First-principles data

With r²SCAN+U, we obtain for CeCm3(PO4)4 (space group Cm) an effective mass of electrons along the crystallographic b axis of 27 m₀.
With r2SCAN, we obtain for Fe4NiIr2 (space group #15) a nearest-neighbour Fe–Fe distance of 2.42 Å, a first-neighbor distance r(Fe–Ni) of 2.47 Å and a first-neighbor distance r(Fe–Ir) of 2.56 Å.
With r2SCAN, we obtain for CaCuScSeS2 (space group #63) (remark: elastically unstable) an elastic constant C11 of 156 GPa, an elastic constant C12 of 40.0 GPa, an elastic constant C13 of 24.6 GPa, an elastic constant C22 of 98.6 GPa, an elastic constant C23 of 26.2 GPa and an elastic constant C33 of 107 GPa.
Calculations on Rb3Li2CuF9 (space group P-3m1) with r2SCAN yield a m(Cu) of 0.80 μB.
With r²SCAN+rVV10, we obtain for Mg2TeI2 (space group #166) an EFG Vzz (Mg) of -0.016 ×10²¹ V/m², an EFG asymmetry (Mg) of 0.00, an abs(CQ) for Mg of 0.076 MHz, a highest zero-field quadrupole resonance frequency of the Mg nuclei of 0.023 MHz, an EFG Vzz (Te) of -0.37 ×10²¹ V/m² and an EFG asymmetry (Te) of 0.00.
With r2SCAN, we obtain for LaCoRhGe2 (space group #119) a 5d-projected local density of states at the Fermi level per eV per lanthanum atom of 0.74, a 4f-projected local density of states at the Fermi level per eV per lanthanum atom of 0.074, a 3d-projected local density of states at the Fermi level per eV per cobalt atom of 0.67, a 4d-projected local density of states at the Fermi level per eV per rhodium atom of 0.50, a 4s-projected local density of states at the Fermi level per eV per germanium atom of 0.030 and a 4p-projected local density of states at the Fermi level per eV per germanium atom of 0.31.
With r2SCAN, we obtain for La2NiIr4Sb3 (space group #115) a heat of formation of -0.66 eV atom⁻¹.
With r2SCAN, we obtain for HfZr3Fe4 (space group #123) an intraband plasma frequency of 3.73 eV, an rms band velocity at the Fermi level of 4.61 ×10⁵ m/s, a ρ·λ of 17.4 ×10⁻¹⁶ Ω m², a minimum plasma frequency of 3.22 eV, a maximum plasma frequency of 3.96 eV and a ρ0λ along the best axis of 15.4 ×10⁻¹⁶ Ω m².
Calculations on Ba4IrAg3 (space group #6) with r2SCAN yield a 5d-projected local density of states at the Fermi level per eV per barium atom of 0.70, a 5d-projected local density of states at the Fermi level per eV per iridium atom of 0.39 and a 4d-projected local density of states at the Fermi level per eV per silver atom of 0.025.
Calculations on Cr4N (space group #109) with r2SCAN yield a heat of formation of -0.17 eV atom⁻¹.
Calculations on CoGeO3 (space group C2/c) with r²SCAN+U yield a bulk modulus B of 136 GPa.
Calculations on Ru3Ga2Ge (space group #65) with r2SCAN yield an average atomic basin volume of ruthenium from Bader analysis of 15.8 Å^3, an average atomic basin volume of gallium from Bader analysis of 10.8 Å^3 and an average atomic basin volume of germanium from Bader analysis of 11.9 Å^3.